monoclinic NaEuCl<sub>4</sub> (P2/c, no. 13)
functional: r²SCAN+rVV10
hole effective mass along the a axis: 1.3 m₀
hole effective mass along the c axis: 6.1 m₀
hole effective mass along b: 13 m₀

OsC4O4Cl2 (C2/c)
functional: r²SCAN+rVV10
hole effective mass along b: 11 m₀
hole effective mass at 19 degrees from the crystallographic a direction: 25 m₀
hole effective mass at 19° from the c* axis: 32 m₀